DFT results

InGaZnO4 quenched into the amorphous state at 270 K ps⁻¹, Ga atom (bonded to 5 O; 3.61 Å from the defect) at an O vacancy (charge +2; the missing O was bonded to 1 Ga and 2 Zn; nearest metals Zn at 2.2 Å, Zn at 2.4 Å, Ga at 2.5 Å, Ga at 2.7 Å and Ga at 2.7 Å) | r²SCAN (remark: not checked against measurements; a learned potential made the glass; includes a lasting rearrangement of the glass; without the cell's charged background, about 0.2 eV higher per unit of positive charge; with the core hole its sign may differ) | initial-state Ga 1s binding-energy shift (relative to its element's mean in the defect-free film) 0.07 eV | initial-state Ga 1s binding-energy shift (relative to the same atom without the defect) 0.16 eV
amorphous In-Ga-Zn-O (In:Ga:Zn = 1:1:2), Ga atom (bonded to 4 O; 3.38 Å from the defect) at interstitial H (charge -1; as a hydroxyl; nearest metals Ga at 2.4 Å, In at 2.7 Å, In at 2.8 Å, Zn at 3.0 Å and In at 3.0 Å) | r²SCAN (remark: not checked against measurements; a learned potential made the glass; it may ionize in a larger cell; metals trap two of the electrons, and in HSE06 such forms are almost never as stable as charge +1; includes a lasting rearrangement of the glass; without the cell's charged background, about 0.2 eV higher per unit of positive charge; with the core hole its sign may differ) | initial-state Ga 1s binding-energy shift (relative to its element's mean in the defect-free film) 0.04 eV | initial-state Ga 1s binding-energy shift (relative to the same atom without the defect) 0.12 eV
non-crystalline In-Ga oxide of metal composition In:Ga = 1:2, Ga atom (bonded to 4 O; 3.97 Å from the defect) at an O vacancy (charge +2; the missing O was bonded to 2 In and 2 Ga; nearest metals In at 2.1 Å, Ga at 2.4 Å, Ga at 2.5 Å, In at 2.5 Å and Ga at 3.6 Å) | r²SCAN (remark: not checked against measurements; a learned potential made the glass; without the cell's charged background, about 0.2 eV higher per unit of positive charge; with the core hole its sign may differ) | initial-state Ga 1s binding-energy shift (relative to its element's mean in the defect-free film) 0.01 eV | initial-state Ga 1s binding-energy shift (relative to the same atom without the defect) 0.14 eV
amorphous In-Ga-Zn-O (In:Ga:Zn = 1:2:1), Ga atom (bonded to 4 O; 3.05 Å from the defect) at interstitial H (charge +1; as a hydroxyl; nearest metals Zn at 2.4 Å, In at 2.6 Å, In at 2.6 Å, Ga at 2.9 Å and Ga at 3.0 Å) | r²SCAN (remark: not checked against measurements; a learned potential made the glass; without the cell's charged background, about 0.2 eV higher per unit of positive charge; with the core hole its sign may differ) | initial-state Ga 1s binding-energy shift (relative to its element's mean in the defect-free film) 0.12 eV | initial-state Ga 1s binding-energy shift (relative to the same atom without the defect) 0.32 eV
amorphous In-Ga-Zn-O (In:Ga:Zn = 1:3:6), Ga atom (bonded to 4 O; 3.77 Å from the defect) at an O vacancy (charge 0; the missing O was bonded to 1 Ga and 2 Zn; nearest metals Zn at 1.6 Å, Ga at 1.6 Å, Zn at 2.2 Å, Zn at 2.6 Å and Ga at 3.3 Å) | r²SCAN (remark: not checked against measurements; a learned potential made the glass; with the core hole its sign may differ) | initial-state Ga 1s binding-energy shift (relative to its element's mean in the defect-free film) 0.10 eV | initial-state Ga 1s binding-energy shift (relative to the same atom without the defect) 0.05 eV
amorphous In-Ga-Zn oxide (In:Ga:Zn = 2:1:2), Ga atom (bonded to 4 O; to 5 O without the defect; 3.89 Å from the defect) at an O vacancy (charge +2; the missing O was bonded to 2 In, 1 Ga and 1 Zn; nearest metals Zn at 1.9 Å, Ga at 2.0 Å, In at 2.4 Å, In at 2.6 Å and Ga at 3.3 Å) | r²SCAN (remark: not checked against measurements; a learned potential made the glass; without the cell's charged background, about 0.2 eV higher per unit of positive charge; with the core hole its sign may differ) | initial-state Ga 1s binding-energy shift (relative to its element's mean in the defect-free film) 0.21 eV | initial-state Ga 1s binding-energy shift (relative to the same atom without the defect) -0.06 eV
amorphous In-Ga-Zn-O (In:Ga:Zn = 2:1:1), Ga atom (bonded to 6 O; 3.97 Å from the defect) at an O vacancy holding two H (charge 0; as two H on metals; the missing O was bonded to 4 In; nearest metals In at 1.9 Å, In at 2.4 Å, In at 2.6 Å, In at 3.5 Å and In at 3.6 Å) | r²SCAN (remark: not checked against measurements; a learned potential made the glass; includes a lasting rearrangement of the glass; with the core hole its sign may differ) | initial-state Ga 1s binding-energy shift (relative to its element's mean in the defect-free film) 0.14 eV | initial-state Ga 1s binding-energy shift (relative to the same atom without the defect) 0.27 eV
non-crystalline Ga-Zn oxide of metal composition Ga:Zn = 1:1, Ga atom (bonded to 4 O; 2.49 Å from the defect) at interstitial H (charge -1; as a hydroxyl; nearest metals Ga at 2.5 Å, Ga at 2.5 Å, Zn at 2.5 Å, Zn at 2.6 Å and Zn at 2.8 Å) | r²SCAN (remark: not checked against measurements; a learned potential made the glass; metals trap two of the electrons, and in HSE06 such forms are almost never as stable as charge +1; without the cell's charged background, about 0.2 eV higher per unit of positive charge; with the core hole its sign may differ) | initial-state Ga 1s binding-energy shift (relative to its element's mean in the defect-free film) 0.27 eV | initial-state Ga 1s binding-energy shift (relative to the same atom without the defect) -0.31 eV
amorphous Ga2O3, Ga atom (bonded to 4 O; 3.76 Å from the defect) at an O vacancy holding one H (charge +1; as H on metal; the missing O was bonded to 3 Ga; nearest metals Ga at 1.7 Å, Ga at 1.8 Å, Ga at 2.4 Å, Ga at 3.0 Å and Ga at 3.1 Å) | r²SCAN (remark: not checked against measurements; a learned potential made the glass; includes a lasting rearrangement of the glass; without the cell's charged background, about 0.2 eV higher per unit of positive charge; with the core hole its sign may differ) | initial-state Ga 1s binding-energy shift (relative to its element's mean in the defect-free film) 0.13 eV | initial-state Ga 1s binding-energy shift (relative to the same atom without the defect) 0.09 eV
amorphous In-Ga-Zn oxide (In:Ga:Zn = 2:2:1), Ga atom (bonded to 5 O; 3.17 Å from the defect) at interstitial H (charge -1; as a hydroxyl; nearest metals Zn at 2.4 Å, Ga at 2.5 Å, In at 2.5 Å, In at 3.0 Å and Ga at 3.2 Å) | r²SCAN (remark: not checked against measurements; a learned potential made the glass; it may ionize in a larger cell; metals trap two of the electrons, and in HSE06 such forms are almost never as stable as charge +1; without the cell's charged background, about 0.2 eV higher per unit of positive charge; with the core hole its sign may differ) | initial-state Ga 1s binding-energy shift (relative to its element's mean in the defect-free film) -0.21 eV | initial-state Ga 1s binding-energy shift (relative to the same atom without the defect) -0.23 eV
non-crystalline In-Ga oxide of metal composition In:Ga = 1:5, Ga atom (bonded to 4 O and 1 H; to 5 O without the defect; 2.03 Å from the defect) at an O vacancy holding two H (charge +2; as one H on metal and a hydroxyl; the missing O was bonded to 1 In and 3 Ga; nearest metals Ga at 1.9 Å, Ga at 2.2 Å, Ga at 2.3 Å, In at 2.5 Å and Ga at 3.6 Å) | r²SCAN (remark: not checked against measurements; a learned potential made the glass; without the cell's charged background, about 0.2 eV higher per unit of positive charge; with the core hole its sign may differ) | initial-state Ga 1s binding-energy shift (relative to its element's mean in the defect-free film) 0.57 eV | initial-state Ga 1s binding-energy shift (relative to the same atom without the defect) 0.43 eV
non-crystalline Ga-Zn oxide of metal composition Ga:Zn = 5:1, Ga atom (bonded to 4 O; 3.07 Å from the defect) at an O vacancy holding two H (charge +2; as one H on metal and a hydroxyl; the missing O was bonded to 3 Ga; nearest metals Ga at 1.8 Å, Ga at 1.9 Å, Ga at 2.2 Å, Ga at 3.4 Å and Ga at 3.7 Å) | r²SCAN (remark: not checked against measurements; a learned potential made the glass; without the cell's charged background, about 0.2 eV higher per unit of positive charge; with the core hole its sign may differ) | initial-state Ga 1s binding-energy shift (relative to its element's mean in the defect-free film) 0.01 eV | initial-state Ga 1s binding-energy shift (relative to the same atom without the defect) 0.44 eV
amorphous In-Ga-Zn oxide (In:Ga:Zn = 3:2:1), Ga atom (bonded to 4 O; 3.19 Å from the defect) at an O vacancy holding one H (charge +1; as H on metal; the missing O was bonded to 2 In and 1 Zn; nearest metals In at 1.9 Å, Zn at 2.3 Å, In at 2.6 Å, Ga at 2.9 Å and Ga at 3.3 Å) | r²SCAN (remark: not checked against measurements; a learned potential made the glass; includes a lasting rearrangement of the glass; without the cell's charged background, about 0.2 eV higher per unit of positive charge; with the core hole its sign may differ) | initial-state Ga 1s binding-energy shift (relative to its element's mean in the defect-free film) -0.18 eV | initial-state Ga 1s binding-energy shift (relative to the same atom without the defect) 0.47 eV
amorphous In-Ga-Zn-O (In:Ga:Zn = 1:1:4), Ga atom (with a share of the trapped electrons; neighbours O at 1.86, 1.89 and 1.90 Å; nearest metal Zn at 2.66 Å; 1.41 Å from the defect) at an O vacancy (charge 0; the missing O was bonded to 2 Ga and 1 Zn; nearest metals Ga at 1.4 Å, Ga at 1.6 Å, Zn at 1.7 Å, Ga at 3.1 Å and Ga at 3.5 Å) | r²SCAN (remark: not checked against measurements; a learned potential made the glass; with the core hole its sign may differ) | initial-state Ga 1s binding-energy shift (relative to its element's mean in the defect-free film) 0.18 eV | initial-state Ga 1s binding-energy shift (relative to the same atom without the defect) 0.45 eV
amorphous In-Ga-Zn-O (In:Ga:Zn = 4:2:3), Ga atom (bonded to 4 O and 1 H; to 4 O without the defect; 2.06 Å from the defect) at interstitial H (charge -1; as H on metal; nearest metals In at 1.9 Å, Ga at 2.0 Å, Ga at 2.1 Å, Ga at 2.8 Å and Zn at 3.4 Å) | r²SCAN (remark: not checked against measurements; a learned potential made the glass; usually not the lowest form at this charge; without the cell's charged background, about 0.2 eV higher per unit of positive charge; with the core hole its sign may differ) | initial-state Ga 1s binding-energy shift (relative to its element's mean in the defect-free film) 0.12 eV | initial-state Ga 1s binding-energy shift (relative to the same atom without the defect) 0.04 eV
non-crystalline Ga-Zn oxide of metal composition Ga:Zn = 2:1, Ga atom (neighbours O at 1.82, 1.84, 1.89 and 1.91 Å; nearest metal Ga at 3.24 Å; 2.31 Å from the defect) at interstitial H (charge +1; as a hydroxyl; nearest metals Ga at 2.2 Å, Ga at 2.3 Å, Ga at 2.6 Å, Ga at 2.8 Å and Ga at 3.4 Å) | r²SCAN (remark: not checked against measurements; a learned potential made the glass; without the cell's charged background, about 0.2 eV higher per unit of positive charge; with the core hole its sign may differ) | initial-state Ga 1s binding-energy shift (relative to its element's mean in the defect-free film) 0.07 eV | initial-state Ga 1s binding-energy shift (relative to the same atom without the defect) 0.38 eV